First-principles data

Within r²SCAN on HSE06 geometries, Si-site Os in 4H-silicon carbide (4H polytype, charge +1, spin 1/2, on the quasi-cubic site of Si, about Cs symmetry, nucleus: C with 3 Si at 1.90 Å and 1 Os at 1.97 Å, 1.97 Å from the atom with the most spin) (remark: in a test radical the isotropic part was over 25% off the all-electron value) is found to have an isotropic ¹³C hyperfine coupling constant of -3.95 MHz and a dipolar ¹³C hyperfine coupling constant T (A∥ = a_iso + 2T) of 3.44 MHz.